Simulation summary

crystal; space group; theory; result
Bi₂InO₆; P4₂/mnm, No. 136; r2SCAN; "root-mean-square band velocity at E_F 4.42 10⁵ m/s; plasma frequency along the a axis 2.77 eV; ω_p (E ∥ b) 2.77 eV; plasma energy along the c direction 2.17 eV"
Au₅InSi; P4/mmm, No. 123; r2SCAN; "root-mean-square band velocity at E_F 11.61 10⁵ m/s; plasma frequency along the a axis 7.75 eV; ω_p (E ∥ b) 7.75 eV; plasma energy along the c direction 7.17 eV"
Sc₃V₅N; P4/mmm, No. 123; r2SCAN; "root-mean-square band velocity at E_F 1.78 10⁵ m/s; plasma frequency along the a axis 2.40 eV; ω_p (E ∥ b) 2.40 eV; plasma energy along the c direction 1.46 eV"
NdNiGe₃; Cmmm, No. 65; r2SCAN; "root-mean-square band velocity at E_F 6.49 10⁵ m/s; middle plasma frequency divided by the lowest 1.8"